Simulation summary

Q: What does r²SCAN+rVV10 give for P₄S₄ (P2₁/c)?
A: The K0 is 12 GPa.

Q: What does r2SCAN give for CuHg₂InSe₄ (I-42m)?
A: The K0 is 55 GPa.

Task: estimate the r2SCAN result for MgZn3O4 (Cm).
Answer: K0 143 GPa

Q: What does r2SCAN give for HfVSi (P4/nmm)?
A: The K0 is 172 GPa.

Q: What does r2SCAN give for Ta2W3Mo4 (P-3m1)?
A: The K0 is 273 GPa.

Q: What does r²SCAN+rVV10 give for Gd4Sb3 (I-43d)?
A: The K0 is 69 GPa.

Q: What does r2SCAN give for CaZnGa₃ (I4mm)?
A: The K0 is 64 GPa.

Q: What does r²SCAN+rVV10 give for ilmenite-type MgMnO₃?
A: The K0 is 189 GPa.